- tetragonal Bi2TbO4Br (P4/mmm, no. 123), vacancy on the Bi sublattice: r2SCAN with HSE06 band edges (remark: further charges may be stable; 4f levels left out) (1+/2+) thermodynamic transition level above the valence band edge 0.58 eV, (1+/2+) thermodynamic transition level below the conduction band edge 1.69 eV, (3−/1+) thermodynamic transition level above the valence band edge 0.90 eV, (3−/1+) thermodynamic transition level below the conduction band edge 1.38 eV